Computed values

We ran r2SCAN meta-GGA on HfO2 [P21/c] (baddeleyite structure, axes a < b < c, β = 100°, in shear on (110) along [001], other stresses relaxed) and found that its minimum optical phonon frequency at Γ (13.1% shear strain, imaginary shown as negative) is 3.10 THz.
When metallic rhodium [Fm-3m] (under a constant hydrostatic pressure of 8 GPa, in tension along [111], other stresses relaxed, stress and strain counted from the hydrostatic state) is calculated with r2SCAN meta-GGA (remark: run without spin, though a magnetic state lies lower at the highest stress), the minimum phonon frequency over q-points commensurate with a small supercell at a tensile strain of 5% (excluding acoustic modes at Γ, imaginary given as negative) is 2.96 THz and the minimum phonon frequency over q-points commensurate with a small supercell at a tensile strain of 7.5% (excluding acoustic modes at Γ, imaginary given as negative) is 1.73 THz.
When titanium(III) nitride [Fm-3m] (in tension along [210], other stresses relaxed) is calculated with r2SCAN meta-GGA, the minimum phonon frequency over q-points commensurate with a small supercell at a tensile strain of 7.5% (excluding acoustic modes at Γ, imaginary given as negative) is 2.16 THz and the minimum phonon frequency over q-points commensurate with a small supercell at a tensile strain of 10% (excluding acoustic modes at Γ, imaginary given as negative) is 0.90 THz.
When titanium disilicide [Fddd] (C54 structure, axes b < a < c, in shear on (011) along [01-1], other stresses relaxed) is calculated with r2SCAN meta-GGA (remark: past the first instability in r2SCAN), the frequency of the softest non-translational phonon mode in a small supercell under 21% shear strain (negative values denote imaginary modes) is -2.29 THz.
We ran r2SCAN meta-GGA on TaN [P-6m2] (WC-type structure, in tension along [0001], other stresses relaxed) and found that its minimum phonon frequency over q-points commensurate with a small supercell at a tensile strain of 10% (excluding acoustic modes at Γ, imaginary given as negative) is 2.62 THz and its minimum phonon frequency over q-points commensurate with a small supercell at a tensile strain of 15% (excluding acoustic modes at Γ, imaginary given as negative) is 1.75 THz.
We ran r2SCAN meta-GGA on indium monoantimonide [F-43m] (in tension along [111], other stresses relaxed) and found that its minimum phonon frequency over q-points commensurate with a small supercell at a tensile strain of 15% (excluding acoustic modes at Γ, imaginary given as negative) is 1.17 THz.
We ran r2SCAN meta-GGA on InP [F-43m] (in uniaxial strain normal to (110), lateral lattice held) and found that its minimum phonon frequency over q-points commensurate with a small supercell at a tensile strain of 21% (excluding acoustic modes at Γ, imaginary given as negative) is 1.01 THz.
When iridium [Fm-3m] (under a constant hydrostatic tension of 2 GPa, in tension along [100], other stresses relaxed, stress and strain counted from the hydrostatic state) is calculated with r2SCAN meta-GGA, the minimum phonon frequency over q-points commensurate with a small supercell at a tensile strain of 10% (excluding acoustic modes at Γ, imaginary given as negative) is 1.25 THz.
When copper [Fm-3m] (under a constant hydrostatic tension of 2 GPa, in shear on (111) along [11-2], other stresses relaxed, stress and strain counted from the hydrostatic state) is calculated with r2SCAN meta-GGA, the frequency of the softest non-translational phonon mode in a small supercell under 10.5% shear strain (negative values denote imaginary modes) is 2.23 THz.
When carborundum [P6_3mc] (4H polytype, in hydrostatic tension) is calculated with r2SCAN meta-GGA, the frequency of the softest non-translational phonon mode in a small supercell under 12% mean linear strain (negative values denote imaginary modes) is 5.26 THz.
We ran r2SCAN meta-GGA on zinc monoxide [P6_3mc] (wurtzite structure, in shear on (10-11) along [-12-10], other stresses relaxed) and found that its frequency of the softest non-translational phonon mode in a small supercell under 24.5% shear strain (negative values denote imaginary modes) is 1.86 THz.
We ran r2SCAN meta-GGA on wolfram [Im-3m] (in uniaxial strain normal to (110), lateral lattice held) (remark: past the first instability in r2SCAN) and found that its minimum phonon frequency over q-points commensurate with a small supercell at a tensile strain of 24% (excluding acoustic modes at Γ, imaginary given as negative) is -1.57 THz.
We ran r2SCAN meta-GGA on cobalt disilicide [Fm-3m] (fluorite-type structure, in biaxial tension in (111), equal strains in the plane, free along its normal) and found that its min. phonon freq. (4% biaxial strain, small-supercell q-points, excl. Γ acoustic modes, imaginary if < 0) is 2.17 THz.
We ran r2SCAN meta-GGA on molybdenum [Im-3m] (under a constant hydrostatic tension of 2 GPa, in tension along [111], other stresses relaxed, stress and strain counted from the hydrostatic state) and found that its minimum phonon frequency over q-points commensurate with a small supercell at a tensile strain of 15% (excluding acoustic modes at Γ, imaginary given as negative) is 2.05 THz and its minimum phonon frequency over q-points commensurate with a small supercell at a tensile strain of 20% (excluding acoustic modes at Γ, imaginary given as negative) is 1.47 THz.
When gallium mononitride [P6_3mc] (wurtzite structure, under a constant hydrostatic pressure of 8 GPa, in tension along [0001], other stresses relaxed, stress and strain counted from the hydrostatic state) is calculated with r2SCAN meta-GGA, the minimum phonon frequency over q-points commensurate with a small supercell at a tensile strain of 15% (excluding acoustic modes at Γ, imaginary given as negative) is 2.96 THz.
We ran r2SCAN meta-GGA on silicon(IV) oxide [P3_121] (α-quartz structure, in tension along [10-1-1], other stresses relaxed) (remark: the indices depend on the axes' setting, which may be turned 180° about c from the usual one) and found that its minimum phonon frequency over q-points commensurate with a small supercell at a tensile strain of 4.4% (excluding acoustic modes at Γ, imaginary given as negative) is 0.74 THz.